DFT results

Formula & Symmetry & Case & Method & Result \\
\hline
HfTiCN & R3m & - & r2SCAN+rVV10 & formation energy per atom -1.55 eV/atom \\
L12 FePt$_3$ & Pm-3m, no. 221 & - & r2SCAN meta-GGA & shear modulus 96 GPa; tensile modulus 254 GPa \\
Ti$_2$CSb & P6$_3$/mmc, no. 194 & - & r2SCAN, harmonic & lowest Γ-point optical phonon frequency (r2SCAN, negative if imaginary) 80 cm-1; r2SCAN wavenumber of the highest optical mode at Γ excluding the non-analytical term 586 cm-1; r2SCAN minimum phonon frequency ω$_{min}$ over cell-doubling modes (< 0 if imaginary) 48 cm-1; softest unstable phonon frequency calculated with the r2SCAN functional (negative, or 0 if there is none) 0 cm-1; r²SCAN maximum phonon frequency ω$_{max}$ 586 cm-1; average phonon frequency (r2SCAN) 288 cm-1 \\
V$_5$S$_4$ & I4/m, no. 87 & - & DFT-LDA & bulk modulus B 162 GPa \\
antiperovskite Mn$_3$ZnN & Pm-3m, no. 221 & - & r2SCAN meta-GGA & calculated E$_g$ 0.00 eV \\
Mg2C & Fm-3m & interstitial Ga & the study of a defect in DD-RSH-CAM (with r2SCAN's lattice and size correction) & depth of the deepest CTL from the closest band edge (DD-RSH-CAM functional) 0.67 eV \\
(001) Hf$_2$Ag surface & I4/mmm, no. 139 & - & r2SCAN meta-GGA & E$_{ad}$ of F using r²SCAN -2.042 eV \\
AgHf$_{14}$ZrO$_{32}$ & P1, no. 1 & - & PBE0 & average volume per atom 11.6 Å3/atom \\